Computed values

When the elementary step Zn(C2H5)F* + * → Zn(C2H5)* + F* on Mo(110) is calculated with optB88-vdW//rev-vdW-DF2 (remark: the same calculation in rev-vdW-DF2 missed its lab check; no saddle, as the path falls straight to the products; the top lies below the separated reactants or products), the energy of the proposed path's top above the adsorbed reactant is -0.13 eV and the energy of the proposed path's top relative to the gas-phase reactant is -1.97 eV.
When the surface reaction Ir(CH2CHCH2)2(CH2CCH2)(a) → Ir(CH2CHCH2)2(a) + CH2CCH2(a) over Si-terminated IrSi(011) (axes b < a < c) is calculated with RPBE//rev-vdW-DF2 (remark: the barrier may be far too high, as the path may not begin at the reactant's lowest pose; no saddle was found on the path), the energy of the proposed path's top above the adsorbed reactant is 0.48 eV.
When the splitting of surface-bound Ir(CH3C(CH2)CH3)(CO)3 into Ir(CO)3 and CH3C(CH2)CH3 adsorbates on the aluminum/iridium-terminated (110) face of IrAl is calculated with rev-vdW-DF2 (remark: this method missed its lab check; no saddle, and the path may rise further), the energy of the proposed path's top above the adsorbed reactant is 0.13 eV.
When the reaction SiH3Cl* → SiH3* + Cl* on Si/Ti-terminated Ti5Si3(0001) is calculated with rev-vdW-DF2 (remark: this method missed its lab check; the program warned about an electronic state; an earlier saddle may be higher; it probably has a faster way to split; no saddle, and the path may rise further), the energy of the proposed path's top above the adsorbed reactant is 0.03 eV and the energy of the proposed path's top relative to the gas-phase reactant is -2.62 eV.
We ran rev-vdW-DF2 on the reaction AlCpI2* → AlCpI* + I* on Al/Rh-terminated RhAl(110) (remark: this method missed its lab check; the barrier may be far too high, as the path may not begin at the reactant's lowest pose; no saddle, as the path falls straight to the products; further bonds break past the saddle) and found that its energy of the proposed path's top above the adsorbed reactant is 0.50 eV and its energy of the proposed path's top relative to the gas-phase reactant is -2.67 eV.
We ran r2SCAN+rVV10//rev-vdW-DF2 on RhH(PF3)4(ads) → RhH(PF3)3(ads) + PF3(ads) on Rh(111) (remark: the same calculation in rev-vdW-DF2 missed its lab check; an adsorbed state has a lower form, perhaps behind a barrier; no saddle was found on the path; the slab's lower magnetic state isn't used) and found that its energy of the proposed path's top above the adsorbed reactant is 0.00 eV.
We ran r2SCAN+rVV10//rev-vdW-DF2 on HI* + * → H* + I* on Co(0001), with * a surface site (remark: the same calculation in rev-vdW-DF2 missed its lab check; no saddle was found on the path) and found that its energy of the proposed path's top above the adsorbed reactant is 0.11 eV and its energy of the proposed path's top relative to the gas-phase reactant is -0.59 eV.
We ran RPBE//rev-vdW-DF2 on the elementary step WOBr3* + * → WBr3* + O* on W(110) (remark: a bond is so stretched that an adsorbate may be little more than its pieces; the barrier may be far too high, as the path may not begin at the reactant's lowest pose; no saddle, as the path falls straight to the products; a reactant or product has no intact minimum; further bonds break past the saddle) and found that its energy of the proposed path's top above the adsorbed reactant is 0.58 eV.